Simulation summary

One H2O molecule in a-ZnSnO3 (at one cell's bottleneck, in a ring of 3 Sn, 2 Zn and 5 O atoms, centred 1.67 Å from the nearest atom of the undisturbed glass, closest contact H to O 1.27 Å) was studied in transition-state theory on r²SCAN+rVV10 (remark: not checked against measurements; a learned potential made the glass; bonds of the glass change; may hold only below about 10^5 Pa; for the intact gas, which may also react with the glass; uncertain by an order of magnitude or more; a real film may be far more permeable), where its log10 of that cell's dilute-gas permeability in mol/(m s Pa) at 25 °C equals -59.9. Within transition-state theory on r²SCAN+rVV10, one triplet O2 molecule in a-As2Se3 (at one cell's bottleneck, centred 1.95 Å from the nearest atom of the undisturbed glass, closest contact O to As 2.74 Å) (remark: not checked against measurements; a learned potential made the glass; the search can miss sites where the gas takes an electron or reacts; the top is approximate, as no saddle converged; uncertain by an order of magnitude or more; a real film may be far more permeable) is found to have a log10 of that cell's dilute-gas permeability in mol/(m s Pa) at 25 °C of -26.8, a log10 of that cell's dilute-gas permeability in mol/(m s Pa) at 200 °C of -22.3 and a log10 of that cell's dilute-gas permeability in mol/(m s Pa) at 400 °C of -20.0. Within transition-state theory on r²SCAN+rVV10, one CO2 molecule in amorphous TiSi2O6 (at one cell's bottleneck, in a ring of 3 Ti, 3 Si and 6 O atoms, centred 2.28 Å from the nearest atom of the undisturbed glass, closest contact O to O 2.58 Å) (remark: not checked against measurements; a learned potential made the glass; for the intact gas, which may also react with the glass; uncertain by an order of magnitude or more; a real film may be far more permeable) is found to have a log10 of that cell's dilute-gas permeability in mol/(m s Pa) at 200 °C of -24.5, a log10 of that cell's dilute-gas permeability in mol/(m s Pa) at 400 °C of -21.9 and a log10 of that cell's dilute-gas permeability in mol/(m s Pa) at 900 °C of -19.2. Within transition-state theory on r²SCAN on r²SCAN+rVV10 geometries, one N2 molecule in a-Nb2O5 (remark: not checked against measurements; a learned potential made the glass; uncertain by an order of magnitude or more; a real film may be far more permeable; in some cells a lower path may be missing) is found to have a median log10 gas permeability over 5 cells (mol·m⁻¹·s⁻¹·Pa⁻¹, dilute limit, 25 °C) of -55.2, a median log10 gas permeability over 5 cells (mol·m⁻¹·s⁻¹·Pa⁻¹, dilute limit, 200 °C) of -40.6 and a median log10 gas permeability over 5 cells (mol·m⁻¹·s⁻¹·Pa⁻¹, dilute limit, 400 °C) of -33.1.